DFT results

Crystal; System; Theory; Remark; ν̃_harm [1/cm]
otherwise clean Si0.25Ge0.75(001)-2×1; loss peak (mostly the Si-H stretch of SiH bonded to two Ge and Si) in the infrared difference spectrum (after less before, reacting groups only, field normal to the surface, 20 cm-1 line width) of the step H* + H* → H2(g) (at neighbouring atoms of two dimers in one row (Si-H and Si-H)), 2.5 nm² cell; r2SCAN+rVV10; the product may have lower forms; 2162